Calculated properties

ordered CdSe$_{0.5}$Te$_{0.5}$ (P$\bar{4}$m2), neutral Se on the Te site ($\mathrm{Se_{Te}}$), 32-atom cell
functional: HSE06@PBE
computed maximum gap around the Fermi energy: 1.108 eV
computed energy gap between occupied and unoccupied states: 1.108 eV

AgAuMg$_{2}$ (110) surface (Fm$\bar{3}$m), 9.2 Å film
functional: DFT (PBEsol)
surface energy per unit area: 1.00 J/m2